At the r²SCAN level, a Ga atom (bonded to 4 O; 2.93 Å from the defect) at an O vacancy (charge +2; the missing O was bonded to 1 Ga and 2 Zn; nearest metals Ga at 2.3 Å, Zn at 2.4 Å, Zn at 2.9 Å, Ga at 2.9 Å and Ga at 3.1 Å) in a-GaZnO (Ga:Zn = 1:1) (remark: not checked against measurements; a learned potential made the glass; without the cell's charged background, about 0.2 eV higher per unit of positive charge; with the core hole its sign may differ) shows an initial-state Ga 1s core-level binding energy shift relative to the Ga average in the defect-free film of 0.05 eV and an initial-state chemical shift of the Ga 1s XPS binding energy from the same atom's defect-free value of 0.25 eV.

According to DD-PBE0 on HSE06 geometries, the Cu_i–Zr_Hf pair in monoclinic HfO2 (charge +2, spin 1/2, about C1 symmetry, nucleus: Zr with 7 O at 2.04 to 2.26 Å, part of the defect, 3.8 Å from the atom with the most spin) (remark: not checked against measurements) has a CQ(⁹¹Zr) of -24.3 MHz.